DFT results

| formula | case | method | remark | result |
|---|---|---|---|---|
| In:CdSe in the wurtzite (P6₃mc) phase at [In] = 1.1×10²¹ cm⁻³ (6.25% of the Cd sites) | periodic doping, neutral charge state, lattice vectors held at pristine r2SCAN+rVV10 values, SOC off | LAK on r2SCAN geometries | not checked against measurements | number of free electrons per dopant atom 1 |
| In_Zn-doped Zn2SnO4 (P4122) at 12.5% site fraction, 3.1×10²¹ In/cm³ | periodically repeated neutral dopants, site with 4 O neighbors and point symmetry 2, r2SCAN lattice constants of the pristine host, no SOC | LAK on r2SCAN geometries | not checked against measurements; another form is close in energy, and other methods may prefer it | number of free electrons per dopant atom 1 |
| Mo-doped MgZnO2 (Pmc2₁) with 3.12% of the Mg sites replaced by Mo (6.6×10²⁰ cm⁻³) | ordered alloy, periodic array of neutral dopants, at the undoped r2SCAN lattice, site symmetry 1, no spin-orbit coupling | TASK on r2SCAN geometries | not checked against measurements; another form is close in energy, and other methods may prefer it; one dopant per cell can't show mixed charge states; dopant states pin the Fermi level, so the carrier count is an estimate | number of free electrons per dopant atom 0.57 |
| hafnium-doped α-Ga2O3 (R-3c), 6.25% Ga-site substitution, 2.6×10²¹ cm⁻³ | periodically doped with neutral impurities, r2SCAN cell parameters from before doping, excluding SOC | HSE06 on r2SCAN geometries | not checked against measurements | number of free electrons per dopant atom 1; calculated intrinsic band gap of the host material 4.616 eV |